Computed values

Formula; Case; Functional; Remark; Result
bare Ge(100), with buckled dimers (p(2×2)); "band of the skeletal bend at Ge bonded to three Ge and N (mixed with the motion of the slab's own bonds; skeletal bend at N bonded to two C and Ge; one mode per cell) at the reacting site after the step Hf(NMe2)4 → Hf(NMe2)3* + NMe2*, 1.3 nm² cell"; r2SCAN+rVV10; "not checked against measurements; the product may have lower forms"; IR intensity per cell from the dynamic dipole normal to the surface 0.1 km/mol
hydroxylated (-111) surface of monoclinic HfO2 with 2.3 terminal OH/nm² and 2.3 bridging OH/nm²; "band of the O-H stretch of hydrogen-bonded OH bonded to two Hf (the higher in wavenumber of 2 such; one mode per cell) at the reacting site after the step O-H* + Si(nPr)Cl3 → O-Si(nPr)Cl2* + HCl, supercell cross-section 1.3 nm²"; DFT-PBEsol; "not checked against measurements; the product may have lower forms"; IR intensity per cell from the dynamic dipole normal to the surface 52 km/mol
pristine Mo(110) slab; band of the umbrella of CH3 bonded to three Mo (one mode per cell) at the reacting site after the step Pt(MeCp)Me3 → Pt(MeCp)Me2* + Me*, supercell cross-section 1.1 nm²; r2SCAN+rVV10; "not checked against measurements; other bonds also changed, which the equation doesn't show; the product may have lower forms"; IR intensity per cell from the dynamic dipole normal to the surface 5.2 km/mol
Ir(111), with a quarter layer of O in fcc hollows (2×2); "band of the rock of CH3 bonded to Pt (mixed with the bend of CH bonded to two C and Pt; 6 modes per cell) at the reacting site after the step Pt(MeCp)Me3 → C9H15Pt* + H* (Pt(MeCp)Me3 dissociates at a C-H bond of the ring's methyl), 1.0 nm² cell"; r2SCAN+rVV10; "not checked against measurements; the product may have lower forms"; IR intensity per cell from the dynamic dipole normal to the surface 11 km/mol
α-cristobalite SiO2(101) with 4.9 single silanols per nm²; band of the antisymmetric deformation of CH3 bonded to O (2 modes per cell) at the reacting site after the step O-H* + Hf(MeCp)2Me(OMe) → O-Hf(MeCp)Me(OMe)* + MeCpH, 1.6 nm² cell; DFT-PBEsol; "not checked against measurements; the product may have lower forms"; IR intensity per cell from the dynamic dipole normal to the surface 3.5 km/mol
Si(111) with a full monolayer of OH groups in on-top sites; "band of the O-H stretch of weakly hydrogen-bonded OH bonded to Si (mixed with the O-H stretch of OH bonded to Si; one mode per cell) at the reacting site after the step O-H* + SiMe3(NMe2) → O-SiMe3* + HNMe2, supercell cross-section 1.2 nm²"; DFT-PBEsol; "not checked against measurements; an idealized termination; the product may have lower forms; rough, from few k-points"; absolute IR intensity A per cell (E ∥ surface, both directions summed) 180 km/mol
OH/H-terminated AlN(10-10) (one OH on each surface Al, one H on each surface N); band of the Al-O stretch of OH bonded to Al (2 modes per cell) at the reacting site after the step O-H* + HfCl4 → O-HfCl3* + HCl, supercell cross-section 0.9 nm²; rev-vdW-DF2; "not checked against measurements; the product may have lower forms"; IR intensity per cell from the dynamic dipole normal to the surface 14 km/mol
pristine Ru(0001) slab; "band of the skeletal bend at N bonded to two C and Ru (mixed with the skeletal bend at Ru bonded to N and 9 Ru; one mode per cell) at the reacting site after the step SiH3(NiPr2) → SiH3* + NiPr2*, supercell cross-section 1.0 nm²"; rev-vdW-DF2; "not checked against measurements; the product may have lower forms"; IR intensity per cell from the dynamic dipole normal to the surface 1.2 km/mol